{"formula": "gas-phase dissociative electron attachment e⁻ + Mo(NtBu)(NH2) → Mo(NtBu)⁻ + NH2", "xc": "CCSD(T)//ωB97X-D3(BJ)", "remark": "not checked against measurements", "thermochemical threshold at 0 K [eV]": 3.16}
{"formula": "the gas-phase dissociative electron attachment e⁻ + CrO2H(OiPr) → Cr(O)H(OiPr) + O⁻", "xc": "CCSD(T)//ωB97X-D3(BJ)", "remark": "not checked against measurements; some of this molecule's thresholds have a large triples correction", "thermochemical threshold at 0 K [eV]": 3.86}